DFT results

Calculations on Ba2MnIrO6 (Fm-3m) with r²SCAN+U yield an average QTAIM atomic volume of Ba of 21.4 Å^3, an average QTAIM atomic volume of Mn of 9.0 Å^3, an average QTAIM atomic volume of Ir of 10.4 Å^3 and an average QTAIM atomic volume of O of 12.3 Å^3. With r2SCAN, we obtain for rhombohedral Ba2CaSbO6 (#148) an average QTAIM atomic volume of Ba of 23.5 Å^3, an average QTAIM atomic volume of Ca of 10.8 Å^3, an average QTAIM atomic volume of Sb of 8.6 Å^3 and an average QTAIM atomic volume of O of 14.4 Å^3. Calculations on tetragonal CrRu3Si2 (#123) with r2SCAN yield an average QTAIM atomic volume of Cr of 10.1 Å^3, an average QTAIM atomic volume of Ru of 15.8 Å^3 and an average QTAIM atomic volume of Si of 9.4 Å^3. With r2SCAN, we obtain for tetragonal Ba2ZnGa3Ge4 (#115) an average QTAIM atomic volume of Ba of 25.9 Å^3, an average QTAIM atomic volume of Zn of 17.8 Å^3, an average QTAIM atomic volume of Ga of 19.2 Å^3 and an average QTAIM atomic volume of Ge of 24.7 Å^3. Calculations on tetragonal Nb2NiZn (#123) with r2SCAN yield an average QTAIM atomic volume of Nb of 15.1 Å^3, an average QTAIM atomic volume of Ni of 14.2 Å^3 and an average QTAIM atomic volume of Zn of 15.3 Å^3. With r2SCAN, we obtain for monoclinic CsTlBe2F8 (#12) an average QTAIM atomic volume of Cs of 36.7 Å^3, an average QTAIM atomic volume of Tl of 14.7 Å^3, an average QTAIM atomic volume of Be of 1.3 Å^3 and an average QTAIM atomic volume of F of 16.1 Å^3. With r2SCAN, we obtain for orthorhombic dinickel phosphide (Ni2P) (#62) an average QTAIM atomic volume of Ni of 9.9 Å^3 and an average QTAIM atomic volume of P of 13.0 Å^3. With r2SCAN, we obtain for tetragonal Sc4Pd4Pt5 (#87) an average QTAIM atomic volume of Sc of 9.7 Å^3, an average QTAIM atomic volume of Pd of 18.0 Å^3 and an average QTAIM atomic volume of Pt of 20.3 Å^3. Calculations on Sc5Rh2Al4 (Pbam) with r2SCAN yield an average QTAIM atomic volume of Sc of 11.7 Å^3, an average QTAIM atomic volume of Rh of 26.0 Å^3 and an average QTAIM atomic volume of Al of 23.4 Å^3. Calculations on monoclinic Rb2SrCaF6 (#14) with r2SCAN yield an average QTAIM atomic volume of Rb of 26.4 Å^3, an average QTAIM atomic volume of Sr of 16.7 Å^3, an average QTAIM atomic volume of Ca of 11.5 Å^3 and an average QTAIM atomic volume of F of 17.8 Å^3. With r2SCAN, we obtain for hexagonal CaFe3Si2 (#191) an average QTAIM atomic volume of Ca of 12.3 Å^3, an average QTAIM atomic volume of Fe of 14.4 Å^3 and an average QTAIM atomic volume of Si of 16.0 Å^3. Calculations on monoclinic AgBi3Te5 (#12) with r²SCAN+rVV10 yield an average QTAIM atomic volume of Ag of 21.3 Å^3, an average QTAIM atomic volume of Bi of 27.8 Å^3 and an average QTAIM atomic volume of Te of 38.5 Å^3. With r²SCAN+rVV10, we obtain for trigonal Fr3Sb5O9 (#157) an average QTAIM atomic volume of Fr of 42.6 Å^3, an average QTAIM atomic volume of Sb of 25.6 Å^3 and an average QTAIM atomic volume of O of 18.7 Å^3. With r2SCAN, we obtain for Sr2Pt3GaSn4 (P-4m2) an average QTAIM atomic volume of Sr of 19.5 Å^3, an average QTAIM atomic volume of Pt of 28.2 Å^3, an average QTAIM atomic volume of Ga of 20.4 Å^3 and an average QTAIM atomic volume of Sn of 22.7 Å^3. With r2SCAN, we obtain for tetragonal Rh2ZrGa (#139) an average QTAIM atomic volume of Rh of 18.3 Å^3, an average QTAIM atomic volume of Zr of 12.2 Å^3 and an average QTAIM atomic volume of Ga of 13.3 Å^3. With r2SCAN, we obtain for rhombohedral Li2BiIrO6 (#146) an average QTAIM atomic volume of Li of 2.9 Å^3, an average QTAIM atomic volume of Bi of 14.6 Å^3, an average QTAIM atomic volume of Ir of 10.9 Å^3 and an average QTAIM atomic volume of O of 12.9 Å^3. With r2SCAN, we obtain for rhombohedral K3Rh2O6 (#148) an average QTAIM atomic volume of K of 20.0 Å^3, an average QTAIM atomic volume of Rh of 11.0 Å^3 and an average QTAIM atomic volume of O of 15.4 Å^3. With r²SCAN+rVV10, we obtain for HgAl2GeI8 (C2/m) an average QTAIM atomic volume of Hg of 46.5 Å^3, an average QTAIM atomic volume of Al of 7.0 Å^3, an average QTAIM atomic volume of Ge of 19.9 Å^3 and an average QTAIM atomic volume of I of 49.5 Å^3. With r²SCAN+rVV10, we obtain for orthorhombic LiBaNpSe3 (#63) an average QTAIM atomic volume of Li of 3.5 Å^3, an average QTAIM atomic volume of Ba of 27.7 Å^3, an average QTAIM atomic volume of Np of 22.0 Å^3 and an average QTAIM atomic volume of Se of 37.1 Å^3. With r2SCAN, we obtain for rhombohedral Ba2Sr(PO4)2 (#166) an average QTAIM atomic volume of Ba of 21.7 Å^3, an average QTAIM atomic volume of Sr of 17.2 Å^3, an average QTAIM atomic volume of P of 2.8 Å^3 and an average QTAIM atomic volume of O of 14.8 Å^3. Calculations on tetragonal BaAg2Al2 (#139) with r2SCAN yield an average QTAIM atomic volume of Ba of 27.2 Å^3, an average QTAIM atomic volume of Ag of 30.9 Å^3 and an average QTAIM atomic volume of Al of 15.4 Å^3. With r²SCAN+rVV10, we obtain for orthorhombic KMnPuS3 (#63) an average QTAIM atomic volume of K of 21.5 Å^3, an average QTAIM atomic volume of Mn of 13.1 Å^3, an average QTAIM atomic volume of Pu of 20.3 Å^3 and an average QTAIM atomic volume of S of 32.4 Å^3. With r2SCAN, we obtain for tetragonal MgPd14Bi (#123) an average QTAIM atomic volume of Mg of 5.5 Å^3, an average QTAIM atomic volume of Pd of 16.1 Å^3 and an average QTAIM atomic volume of Bi of 17.3 Å^3. Calculations on triclinic C9H12OS5 (#2) with r²SCAN+rVV10 yield an average QTAIM atomic volume of C of 8.8 Å^3, an average QTAIM atomic volume of H of 6.1 Å^3, an average QTAIM atomic volume of O of 13.4 Å^3 and an average QTAIM atomic volume of S of 25.5 Å^3.